First-principles data

Fe$_{2}$Se$_{27}$Zn$_{25}$ [R3m, no. 160], far pair by r2SCAN (remark: doubtful: the cells may differ in a second way, such as a distortion that only some of them made, so their differences needn't come from the stated change) => energy of the pair relative to the two isolated defects -0.031 eV
niobium monosulfide (NbS) [P$\bar{3}$m1, no. 164], $\mathrm{I_{S}}$ center, 1 in 18 by HSE06 => energy of substitution 3.82 eV
BaBiSr [P4/nmm, no. 129] by r2SCAN => average volume per atom 42.8 Å³/atom
Ru$_{3}$Si$_{2}$W [P4/mmm, no. 123], $\mathrm{V_{W}}^{0}$ center, 24-atom cell, from the pure elements by PET-OMAD-S (machine-learned potential) => energy of formation 3.20 eV
AuPd$_{6}$Pt [P4/mmm, no. 123] by r2SCAN => lattice constant a 3.940 Å, cell parameter along the c axis 7.863 Å
SrIr2As2 [I4/mmm], (100) surface, 6.1 Å film by PBEsol => E$_{surf}$ 1.21 J/m²
TaNi4Ga [C2/m], (010) surface, 11.7 Å film by HISS => electron work function 4.67 eV
Mo2CrMn3 [R-3m], V substituting for Cr, 1 in 4 by MACE-MPA-0 (machine-learned potential) => energy of substitution -0.47 eV
Al$_{2}$CNb$_{3}$ [P4$_{1}$32, no. 213], $\mathrm{Ca_{Nb}}$ center, 1 in 12 by AM05 (remark: doubtful: it includes the strain energy of another functional's geometry) => energy of substitution 2.75 eV
GaGePt [F$\bar{4}$3m, no. 216], $\mathrm{Ge_{Ga}}^{0}$ center, 24-atom cell, from the pure elements by PET-MAD-S 1.6 (machine-learned potential) => energy of formation 0.41 eV
Al$_{3}$As$_{4}$S$_{16}$Sc [I$\bar{4}$, no. 82] by PET-OMat-S (machine-learned potential) (remark: doubtful: the cell is unstable against strain in DFT) => bulk modulus B$_{0}$ 16 GPa
Hf$_{4}$MgZn [P4/mmm, no. 123] by MACE-MPA-0 (machine-learned potential) (remark: without LO-TO splitting) => highest Γ-point phonon frequency 206 cm-1
Co$_{2}$Mn$_{5}$ [C2/c, no. 15] by PBEsol => lattice constant a 10.70 Å, unit-cell edge length b 4.261 Å, cell parameter along the c axis 6.241 Å, calculated density 9.191 g/cm^3, mean nearest-neighbour (NN) spacing 2.367 Å, β angle of the conventional unit cell 94.33 deg
Cu$_{5}$Pt$_{7}$(010) [C2/m, no. 12], 4.0 Å film by r2SCAN => mean nearest-neighbour (NN) spacing 2.539 Å, film thickness measured between the outermost atomic centers 2.568 Å, min. internuclear distance 2.407 Å
Hf$_{2}$S$_{2}$SeTe, two-dimensional (2D) nanosheet by MS2 => theoretical band gap 0.64 eV
BaBi$_{2}$Zn$_{2}$ [P$\bar{3}$m1, no. 164] by r2SCAN => electronic density of states near the Fermi level (within about 0.4 eV) 0.072 states/eV per atom
HfRuSi [Pnma], (010) surface, 4.0 Å film by HSEsol => electron work function 4.45 eV
AlCoCuTa [F$\bar{4}$3m, no. 216], $\mathrm{Rh_{Co}}$ center, 1 in 8 by PBEsol => energy of substitution -0.51 eV
Hf2TiN2 [C2/m], (001) surface, 16.9 Å film by PBEsol => electron work function 3.16 eV
Cl$_{3}$HRb$_{4}$ [Cmmm, no. 65], $\mathrm{I_{Cl}}$ center (site 1 of 2), 1 in 12 by vdW-DF-cx => theoretical largest energy gap near the Fermi level 3.830 eV, theoretical energy of the lowest unoccupied state relative to the highest occupied state 3.830 eV
NiPt$_{3}$Ta(001) [C2/c, no. 15], 6.7 Å film by PBEsol => electron work function 5.20 eV
Al$_{4}$C$_{6}$HfZr$_{2}$(0001) [R$\bar{3}$m, no. 166], 16.3 Å film by HSE06 => electron work function 4.56 eV
Ti4P3 [I-43d], neutral N interstitial, 28-atom cell, P-rich by r2SCAN => energy of formation 1.16 eV
Hf$_{3}$N$_{8}$TiZr$_{3}$ [R$\bar{3}$m, no. 166], $\mathrm{C_{i}}^{0}$ center, 60-atom cell by HSEsol => electronic density of states near the Fermi level (within about 0.4 eV) 0.154 states/eV per atom